Compound; Space group; Functional; Remark; Result
Ba2Au4Ga3Al; P-4m2; r²SCAN; -; "CIE 1976 lightness 85; a* value -2; b* coordinate in CIELAB colour space 5; chroma C* 5"
Fe6O5F7; P1; r2SCAN+U shifted to the HSE06 gap; -; "n (λ = 589 nm, E at 40° to a) 1.93; 589 nm refractive index for polarization 37° off the c-axis 1.98; n (λ = 589 nm, E at 50° to a) 2.24"
MnPt6Au; P4/mmm; r²SCAN; -; "mean Bader basin volume V_Bader of Mn 9.4 Å^3; mean Bader basin volume V_Bader of Pt 16.3 Å^3; mean Bader basin volume V_Bader of Au 15.6 Å^3"
Rb3Pb2Br2Cl5; I4/mmm; r2SCAN+rVV10; -; "energy above hull (E_hull) 65 meV/atom; cohesive energy of the solid 3.25 eV per atom; mass density 3.82 g/cm³; ΔE_f with SOC -1.684 eV per atom"
SrZnGe2O6; C2/c, monoclinic; r2SCAN shifted to the HSE06 gap; -; "direct-transition absorption onset at α = 1 × 10⁴ cm⁻¹ 4.82 eV; theoretical absorption onset energy minus bandgap 0.10 eV; direct-transition absorption onset at α = 10 × 10⁴ cm⁻¹ 5.75 eV; optical absorption coefficient for vertical transitions at a wavelength of 589 nm 0.00 per μm; ideal solar cell efficiency for a 0.5 μm thick absorber with direct absorption only 0.0 %"
CaRuPF; P4/nmm, tetragonal; r²SCAN; -; mean atomic volume 15.8 A^3/atom
YNi2Zn2; I4/mmm, tetragonal; r²SCAN; -; "CIE 1976 lightness 81; a* value 1; b* coordinate in CIELAB colour space 5; chroma C* 5"
Ca2PtN2; I4/mmm; r²SCAN; -; "N quadrupolar coupling constant C_Q (absolute value) 1.16 MHz; highest-frequency N NQR line 0.894 MHz"
RbTlMnBr6; P-31c, trigonal; r2SCAN+U+rVV10; -; "energy above hull (E_hull) 186 meV/atom; mass density 4.36 g/cm³; ΔE_f with SOC -0.937 eV per atom"
ScZr2Ga2; P4/mbm, tetragonal; r²SCAN; -; "4p orbital population per Ga atom (occupied states) 2.5; normalized first moment of the occupied Ga 4p projected density of states about E_F -2.10 eV"
YMg2Cu3; P6_3/mmc, hexagonal; r²SCAN; -; "Im ε_inter at ħω = 3 eV 10; Im ε_inter at ħω = 5 eV 4.3"
Y4GeTe3; Cmmm, orthorhombic; r2SCAN+rVV10; -; "shear modulus G 39.9 GPa; E 99.9 GPa; Poisson's ratio σ 0.25; mass density 5.97 g/cm³; bulk modulus B 66.6 GPa; universal anisotropic index 1.2"
Sr(NH2)2; P2_1/c, monoclinic; r²SCAN; -; "b-axis hole mass m_h,b 1.0 m_e; m_h* along [101] 1.1 m_e; m_h* along [10−1] 5.8 m_e"
Y2Cu2Bi; P4/mbm, tetragonal; r²SCAN; -; "EFG tensor eigenvalue V_zz for Bi -41.8 ×10²¹ V/m²; EFG asymmetry parameter η at the Bi site 0.00; Bi quadrupolar coupling constant C_Q (absolute value) 427 MHz; highest-frequency Bi NQR line 71.1 MHz"
KNaCrO4; P3m1, trigonal; r2SCAN + spin-orbit coupling; -; "VB spin splitting 0.00 meV; CB spin splitting 1 meV"
TaW8Mo3; C2/m, monoclinic; r²SCAN; metallic, and in good metals electrons carry most of the heat; "bulk modulus divided by modulus of rigidity 2.07; P-wave velocity V_P 5.40 km s⁻¹; v_t 2.93 km s⁻¹; average sound speed v_avg 3.27 km s⁻¹; Debye temperature 386 K; theoretical minimum κ_L 0.99 W/(m K)"
EuSn3; Pm-3m, cubic; r²SCAN; -; bulk modulus B_0 51 GPa
La2MgNi4Si3; P-4m2, tetragonal; r²SCAN; -; "real permittivity ε′ at 633 nm -0.07; imaginary part of the dielectric function at 633 nm 14"
YbCrSb3; Pbcm, orthorhombic; r²SCAN; -; size of the spin moment per chromium atom with spin-orbit interaction included 3.21 Bohr magnetons
LaY3Mg4; P4/mmm, tetragonal; r²SCAN; -; bulk modulus B_0 40 GPa
Ca2PtIn3; P6_3/mmc, hexagonal; r²SCAN; -; "Im ε_inter at ħω = 3 eV 12; Im ε_inter at ħω = 5 eV 6.0"
Tb2OSeF2; P6_3/m, hexagonal; r²SCAN; -; "Tb–O nearest-neighbor distance 2.26 Å; Tb–F nearest-neighbor distance 2.35 Å; Tb–Se nearest-neighbor distance 3.03 Å"
LaAgAuAl2; I-4m2; r²SCAN; -; "bare Drude plasma energy 5.29 eV; minimum Drude plasma frequency over polarization directions 5.07 eV; lowest plasmon energy 11.87 eV; plasmonic figure of merit −ε′/ε″ at 633 nm 0.26; solar absorptance of an opaque sample 37 %; daylight transmission at 10 nm thickness 34 %"
RhPd2In3; P4/mmm, tetragonal; r²SCAN; -; "σ_abs/V for a small spherical nanoparticle in water at λ = 400–700 nm 26 μm²/μm³; σ_abs/V for a small spherical nanoparticle in water at λ = 700–1350 nm 6.4 μm²/μm³"